{"formula": "one Mo atom on free-standing monolayer 1H-MoS2 with Re in place of one Mo", "xc": "r2SCAN+rVV10", "remark": "not checked against measurements; assumes that the spin changes freely; a lower state that displaces an atom of the sheet isn't counted", "cross-layer diffusion barrier from the global-minimum site [eV]": 2.59}